Calculated properties

formula, space group, case, method, remark, E_surf [J m⁻²]
Ir2O12Rb2TiW, Cm, (11-2) slab, DFT-r2SCAN, -, 0.58
Al5Ba2O16RbSi3, P1, (011) slab, DFT-r2SCAN, may be polar, 1.30
ordered In0.25Al0.75Sb, P3m1, (11-21) slab, r2SCAN+rVV10, -, 0.69
GeO4Zn2, I-42d, (101) slab, DFT-r2SCAN, -, 1.06
ordered Cd0.5Zn0.5As2, F222, (010) slab, r2SCAN+rVV10, -, 0.78
GaMg5Tl2, I4/mcm, (001) slab, DFT-r2SCAN, -, 0.57
ordered InAs0.5P0.5, P-4m2, (001) slab, r2SCAN+rVV10, -, 0.97
B4Se4Si, I-4, (210) slab, DFT-r2SCAN, -, 0.79
ordered NaSnBr1.5Cl1.5, R3, (11-26) slab, r2SCAN+rVV10, -, 0.21
Ir2Sb4SnTe, Pnnm, (010) slab, DFT-r2SCAN, -, 0.94
Li3Ni7TiO11, P1, (101) surface, DFT-r2SCAN, may be polar, 1.39
MgNiO2, P4/nmm, (110) slab, r2SCAN+U, -, 1.11
Y2C electride, R-3m, (10-17) surface, r2SCAN+D4, -, 1.08
WC-type SZr, P-6m2, (10-11) slab, r2SCAN+rVV10, -, 1.88
Co7Fe8Ni, P4/mmm, (112) slab, DFT-r2SCAN, -, 2.71
MgS2V, P4/mmm, (110) slab, r2SCAN+rVV10, -, 0.77
Ca2Pd3Zn, R-3m, (02-21) slab, DFT-r2SCAN, -, 1.14
CaO2, C2/c, (10-1) slab, DFT-r2SCAN, -, 0.55
Hf3SnO8, P2, (111) surface, DFT-r2SCAN, -, 1.46
Hf2MgN4Y, Imma, (110) slab, DFT-r2SCAN, -, 1.34
Ag2CaLaO4, P4/mmm, (211) slab, DFT-r2SCAN, perhaps lowered by a distortion, 0.50
BaPd3Sb4, Cmcm, (011) slab, DFT-r2SCAN, -, 0.50
FeLuMgO4, R3m, (0001) slab, r2SCAN+U, may be polar, 1.53
InPt3Sb2Y3, Imm2, (011) slab, DFT-r2SCAN, -, 1.20